When the reaction O-[C4H12NSi]* + Hf(MeCp)2Me(OMe) → O-Hf(MeCp)2(OMe)* + [C4H12NSi]Me (Hf(MeCp)2Me(OMe) = methoxo(methyl)bis(methylcyclopentadienyl)hafnium) at a full inhibitor layer of bis(dimethylamino)dimethylsilane (bound by SiMe2(NMe2)2 + H* → SiC4H12N* + C2H7N; 2.1 per nm²) on a-SiO2 with an OH site density of 4.1 sites/nm² (1.45 nm² cell) is calculated with r2SCAN+rVV10 (remark: an unconfirmed saddle; one patch of a glass that a learned potential made; the slab has a lower form), the reacting Si-C distance at the transition state is 2.30 Å, the reacting Hf-O distance at the transition state is 4.40 Å, the reacting Si-O distance at the transition state is 1.78 Å and the reacting Hf-C distance at the transition state is 2.35 Å.

When the reaction O-[C4H12NSi]* + Hf(MeCp)2Me2 → O-Hf(MeCp)2Me* + [C4H12NSi]Me (Hf(MeCp)2Me2 = dimethylbis(methylcyclopentadienyl)hafnium) at a full inhibitor layer of bis(dimethylamino)dimethylsilane (bound by SiMe2(NMe2)2 + H* → SiC4H12N* + C2H7N; 1.7 per nm²), less one molecule per cell, on a-HfO2 with an OH site density of 6.7 sites/nm² (1.19 nm² cell) is calculated with r2SCAN+rVV10 (remark: an unconfirmed saddle; one patch of a glass that a learned potential made; other bonds change too), the reacting Si-C distance at the transition state is 2.37 Å, the reacting Hf-O distance at the transition state is 2.46 Å, the reacting Si-O distance at the transition state is 1.71 Å and the reacting Hf-C distance at the transition state is 2.42 Å.

When the reaction O-[C4H12NSi]* + Ru(EtCp)2 → O-Ru(EtCp)* + [C4H12NSi]EtCp* (Ru(EtCp)2 = bis(ethylcyclopentadienyl)ruthenium) at a full inhibitor layer of bis(dimethylamino)dimethylsilane (bound by SiMe2(NMe2)2 + H* → SiC4H12N* + C2H7N; 2.0 per nm²) on a-TiO2 with an OH site density of 4.1 sites/nm² (1.46 nm² cell) is calculated with r2SCAN+rVV10 (remark: one patch of a glass that a learned potential made), the reacting Si-C distance at the transition state is 1.96 Å, the reacting Ru-O distance at the transition state is 2.18 Å, the reacting Si-O distance at the transition state is 2.17 Å, the reacting Ru-C distance at the transition state (shortest of 5) is 2.13 Å and the reacting Ru-C distance at the transition state (longest of 5) is 2.73 Å.